Simulation summary

Within r2SCAN-L, neutral antisite ruthenium on the iridium sublattice (RuIr) (site 3 of 3) in RuIr3 (C2/m, monoclinic) (32-atom cell) is found to have an average DOS within approximately ±0.4 eV of the Fermi level of 0.941 states/eV per atom.

Zr2PdSb3 (P-4m2, tetragonal) was studied in TM, where its average DOS within approximately ±0.4 eV of the Fermi level equals 0.542 states/eV per atom.

Within PBEsol, Cu3BiS4 (Pmn21) is found to have an average DOS within approximately ±0.4 eV of the Fermi level of 0.622 states/eV per atom, a polycrystalline shear modulus in the Voigt-Reuss-Hill approximation of 16.21 GPa, a Young's modulus E in the Hill approximation of 45.54 GPa, a polycrystalline Poisson's ratio ν (Hill average) of 0.404, a polycrystalline longitudinal sound velocity of 4.251 km/s and a transverse acoustic velocity vT in polycrystalline form of 1.703 km/s.

Ba3SrAg (Pm-3m) was studied in LDA, where its average DOS within approximately ±0.4 eV of the Fermi level equals 1.247 states/eV per atom.

Within BLYP, neutral oxygen in an interstitial position (O_i) in CaPtP (P213, cubic) (24-atom cell) is found to have an average DOS within approximately ±0.4 eV of the Fermi level of 0.345 states/eV per atom.

A neutral missing iron atom (VFe) (site 2 of 4) in Mo3RuFe8 (P3m1, trigonal) (36-atom cell) was studied in r2SCAN+rVV10 (remark: doubtful), where its average DOS within approximately ±0.4 eV of the Fermi level equals 0.844 states/eV per atom, its near-EF spin polarization equals -16.42 %, its net spin magnetisation per cell equals 62.43 μB and its maximum site-projected spin moment equals 2.926 μB.

Within HSE06, aluminum-site gold (AuAl) in Nb2AlC MAX phase (P63/mmc, hexagonal) (1 in 8) is found to have an average DOS within approximately ±0.4 eV of the Fermi level of 0.333 states/eV per atom.

Within HISS, silicon-site lithium (LiSi) (next to 8 Mo and 2 Si) in pentamolybdenum trisilicide (C2/c, monoclinic) (1 in 12) is found to have an average DOS within approximately ±0.4 eV of the Fermi level of 0.410 states/eV per atom.

Within TM, Ag2Ti2HfS6 (P-31m, trigonal) is found to have an average DOS within approximately ±0.4 eV of the Fermi level of 0.572 states/eV per atom.

Within BLYP, HgSn3SbAs (P21/m) is found to have an average DOS within approximately ±0.4 eV of the Fermi level of 0.477 states/eV per atom.

Within HSE12s, Pt4Ni3PdAu4Ga4 (I4mm) is found to have an average DOS within approximately ±0.4 eV of the Fermi level of 0.242 states/eV per atom and an energy of mixing ΔE_mix (reference states: PtPdAuGa and PtNiAuGa, both in space group P4mm) of 11.85 meV atom⁻¹.

FeCoNi4 (P3m1) was studied in OFR2, where its average DOS within approximately ±0.4 eV of the Fermi level equals 1.201 states/eV per atom, its near-EF spin polarization equals -65.74 % and its maximum site-projected spin moment equals 2.587 μB.